Simulation summary

r²SCAN+rVV10 predicts that C28H28Cu2I2N6S2 [P-1] has a closest H–C contact distance of 1.08 angstrom, a closest N–C contact distance of 1.16 angstrom, a nearest-neighbour spacing d(C–C) of 1.38 angstrom, a closest C–S contact distance of 1.74 angstrom, a closest N–Cu contact distance of 1.95 angstrom and a closest Cu–I contact distance of 2.64 angstrom.
r2SCAN meta-GGA gives Ca3Ni3Zn [Cmcm] a nearest-neighbour spacing d(Ni–Ni) of 2.38 angstrom, a closest Ni–Zn contact distance of 2.45 angstrom and a closest Ca–Ni contact distance of 2.81 angstrom.
r2SCAN meta-GGA gives Tl3Al2F9 [R-3c] a closest Al–F contact distance of 1.74 angstrom and a closest Tl–F contact distance of 2.89 angstrom.
r²SCAN+U gives MnInTaO6 [P4_2nm] a closest Mn–O contact distance of 1.91 angstrom, a closest Ta–O contact distance of 1.97 angstrom and a closest In–O contact distance of 2.12 angstrom.
r2SCAN meta-GGA predicts that Sc3PtAl3Ge2 [P-62m] has a closest Pt–Al contact distance of 2.58 angstrom, a closest Al–Ge contact distance of 2.60 angstrom and a closest Sc–Pt contact distance of 2.78 angstrom.
r2SCAN meta-GGA predicts that Y2VNi9 [P4/mmm] has a nearest-neighbour spacing d(Ni–Ni) of 2.44 angstrom, a closest V–Ni contact distance of 2.44 angstrom and a closest Y–Ni contact distance of 2.64 angstrom.
r2SCAN meta-GGA predicts that TlCu2O2 [Imma] has a closest Cu–O contact distance of 1.82 angstrom and a closest Tl–O contact distance of 2.45 angstrom.
r2SCAN meta-GGA predicts that Y2NiSi3 [Fmmm] has a closest Ni–Si contact distance of 2.21 angstrom and a closest Y–Si contact distance of 3.04 angstrom.
r2SCAN meta-GGA predicts that RbCO2F [P2_1/m] has a closest C–O contact distance of 1.22 angstrom, a closest C–F contact distance of 1.48 angstrom and a closest Rb–O contact distance of 2.88 angstrom.
r2SCAN meta-GGA gives Ag2Zn5Ga5 [C2/m] a closest Ag–Ga contact distance of 2.60 angstrom, a closest Ag–Zn contact distance of 2.62 angstrom and a closest Zn–Ga contact distance of 2.64 angstrom.
r²SCAN+U gives Na2YMoF8 [P2/m] a closest Mo–F contact distance of 2.05 angstrom, a closest Y–F contact distance of 2.23 angstrom and a closest Na–F contact distance of 2.27 angstrom.
r²SCAN+U predicts that PuTiO3Cl [C2/m] has a closest Ti–O contact distance of 1.86 angstrom, a closest Pu–O contact distance of 2.24 angstrom and a closest Pu–Cl contact distance of 2.95 angstrom.
r²SCAN+rVV10 gives In2SiTe6 [C2/c] a closest Si–Te contact distance of 2.52 angstrom, a closest In–Te contact distance of 2.77 angstrom and a nearest-neighbour spacing d(Te–Te) of 2.78 angstrom.
r2SCAN meta-GGA predicts that Ba3BiPd2O9 [C2/c] has a closest Pd–O contact distance of 2.02 angstrom, a closest Bi–O contact distance of 2.14 angstrom and a closest Ba–O contact distance of 2.74 angstrom.
r2SCAN meta-GGA predicts that Sc4Rh5Cu [P4/mmm] has a closest Rh–Cu contact distance of 2.63 angstrom and a closest Sc–Rh contact distance of 2.70 angstrom.
r²SCAN+rVV10 gives NdErSe3 [Cmcm] a closest Er–Se contact distance of 2.74 angstrom and a closest Nd–Se contact distance of 2.91 angstrom.
r2SCAN meta-GGA predicts that ordered YNbGe0.5Si0.5 [P4mm] has a closest Nb–Si contact distance of 2.72 angstrom, a closest Nb–Ge contact distance of 2.77 angstrom, a closest Y–Ge contact distance of 2.97 angstrom and a closest Y–Si contact distance of 2.97 angstrom.
r2SCAN meta-GGA gives ScHfFe4 [F-43m] a nearest-neighbour spacing d(Fe–Fe) of 2.48 angstrom, a closest Hf–Fe contact distance of 2.92 angstrom and a closest Sc–Fe contact distance of 2.92 angstrom.
r2SCAN meta-GGA predicts that CuScOSe [P222_1] has a closest Sc–O contact distance of 2.12 angstrom and a closest Cu–Se contact distance of 2.22 angstrom.
r²SCAN+rVV10 gives Fr2KSbBr6 [Fm-3m] a closest Sb–Br contact distance of 2.78 angstrom, a closest K–Br contact distance of 3.06 angstrom and a closest Fr–Br contact distance of 4.13 angstrom.
r2SCAN meta-GGA gives scheelite-type PbWO4 a closest W–O contact distance of 1.79 angstrom and a closest Pb–O contact distance of 2.61 angstrom.
r2SCAN meta-GGA predicts that YMg16Al12 [R3m] has a nearest-neighbour spacing d(Al–Al) of 2.66 angstrom, a closest Mg–Al contact distance of 2.80 angstrom, a nearest-neighbour spacing d(Mg–Mg) of 3.03 angstrom and a closest Y–Mg contact distance of 3.08 angstrom.
r2SCAN meta-GGA gives V14MoAl [P4/mmm] a nearest-neighbour spacing d(V–V) of 2.55 angstrom, a closest V–Mo contact distance of 2.59 angstrom and a closest V–Al contact distance of 2.65 angstrom.
r²SCAN+rVV10 gives Sm3Au3Sb4 [I-43d] a closest Au–Sb contact distance of 2.80 angstrom and a closest Sm–Au contact distance of 3.05 angstrom.
r²SCAN+rVV10 gives CrTiSe4 [P2/m] a closest Cr–Se contact distance of 2.50 angstrom and a closest Ti–Se contact distance of 2.52 angstrom.
r2SCAN meta-GGA gives YMgPt6 [P4/mmm] a closest Mg–Pt contact distance of 2.76 angstrom, a nearest-neighbour spacing d(Pt–Pt) of 2.76 angstrom and a closest Y–Pt contact distance of 2.85 angstrom.
r2SCAN meta-GGA gives ScZrAg6 [C2/m] a nearest-neighbour spacing d(Ag–Ag) of 2.92 angstrom, a closest Sc–Ag contact distance of 2.92 angstrom and a closest Zr–Ag contact distance of 2.92 angstrom.
r2SCAN meta-GGA predicts that BaRh2Al5 [Immm] has a closest Rh–Al contact distance of 2.35 angstrom and a closest Ba–Al contact distance of 3.57 angstrom.
r²SCAN+U+rVV10 predicts that Mn(CO3)(SO4) [P2_1/m] has a closest C–O contact distance of 1.20 angstrom, a closest S–O contact distance of 1.46 angstrom and a closest Mn–O contact distance of 1.85 angstrom.
r2SCAN meta-GGA gives Y6Rh2Ge [Immm] a nearest-neighbour spacing d(Rh–Rh) of 2.63 angstrom, a closest Y–Rh contact distance of 2.71 angstrom and a closest Y–Ge contact distance of 3.05 angstrom.
r2SCAN meta-GGA predicts that LiSc2Ir [Fm-3m] has a closest Li–Sc contact distance of 2.82 angstrom and a closest Sc–Ir contact distance of 2.82 angstrom.
r2SCAN meta-GGA gives Mg3PdPt [Cmcm] a closest Mg–Pt contact distance of 2.67 angstrom and a closest Mg–Pd contact distance of 2.69 angstrom.